DFT results

compound & symmetry & case & method & remark & electronic density of states near the Fermi level (within about 0.2 eV) [states/eV per atom] \\
\hline
CaZnGa₃ & - & (100) thin film, thickness t ≈ 8 Å & GGA-PBEsol & doubtful & 0.467 \\
LaY₅As₆ & C2/m & (010) surface, slab thickness = 18.5 Å & r²SCAN & - & 0.180 \\
Rh₄Pt & I4/m & (110) surface, slab thickness = 8.5 Å & HSE06 & - & 1.092 \\
ScSi & Pnma & (001) surface, 7.9 Å film & HSE06 & - & 0.398 \\